Simulation summary

* (100)-oriented Ti2CSi surface (Pmn2_1, orthorhombic), 8.9 Å thick film: PBEsol (remark: doubtful: it includes the strain energy of another functional's geometry) surface energy 2.36 J m⁻²
* (010)-oriented GeSc2SeTe3 surface (Imm2, orthorhombic), 5.7 Å thick film: r2SCAN (remark: doubtful: it includes the strain energy of another functional's geometry) surface energy 0.22 J m⁻²
* Ru (elemental ruthenium), (10-10) facet, 14.0 Å thick film: r2SCAN surface energy 3.27 J m⁻²
* Sr2N (distrontium nitride) (R-3m, rhombohedral), (11-20) facet, 3.8 Å thick film: r2SCAN+D3(BJ) surface energy 0.55 J m⁻²
* (11-20)-oriented Sn2CGe surface (P3m1, trigonal), 5.9 Å thick film: PET-MAD-S 1.6 (machine-learned potential) surface energy 0.53 J m⁻²
* (11-20)-oriented ordered AlAs0.5Sb0.5 surface (R3m, rhombohedral), 6.3 Å thick film: SCAN (remark: doubtful: it includes the strain energy of another functional's geometry) surface energy 0.75 J m⁻²
* (010)-oriented ordered Hf0.5Zr0.5O2 surface (Pc, monoclinic), 5.0 Å thick film: LDA surface energy 1.98 J m⁻²
* (001)-oriented ordered Zr0.4Ti0.6N surface (C2/m, monoclinic), 4.9 Å thick film: PET-MAD-S 1.6 (machine-learned potential) surface energy 2.21 J m⁻²